Computed values

With HSEsol, we obtain for Ti₂VO₄(100) (Fdd2) (4.7 Å thick film) a maximum spin magnetic moment on a single atom of 1.305 μ_B. Calculations on PbSe₂(110) (Pa-3) (5.1 Å thick film) with r2SCAN yield a surface energy γ of 0.25 J m⁻². With r2SCAN, we obtain for a neutral fluorine vacancy (VF) in HgMnF₆ (R-3) (supercell of 32 atoms) a theoretical maximum bandgap in the neighbourhood of the Fermi energy of 1.299 eV and a theoretical energy separation between the highest filled and lowest empty states of 1.299 eV. Calculations on the (101) surface of Pt4Pd5Ge4 (I4/m) (7.4 Å film) with HSE06 yield a theoretical band gap Eg of 0.00 eV. With MS1, we obtain for YBiO3 (R-3) a formation energy of -2.41 eV/atom. With r2SCAN, we obtain for a neutral phosphorus vacancy (VP) (site 1 of 5) in InGa₅P₅As (Cm) (supercell of 36 atoms) an average outward displacement of the defect's nearest neighbors of -0.563 angstrom and a greatest distance moved by any host atom of 1.826 angstrom. Calculations on Zr substituting for W (site 1 of 2) in W2Ru5Co (Amm2) (1 in 8) with r2SCAN yield an electronic DOS in a window of about ±0.4 eV centered on the Fermi energy of 0.980 states/eV per atom. Calculations on a lead substitutional on aluminum (Pb_Al) in AlVO₄ (F-43m) (1 out of 8) with r2SCAN+rVV10 (remark: doubtful: it includes the strain energy of another functional's geometry) yield a substitution energy of 6.22 eV.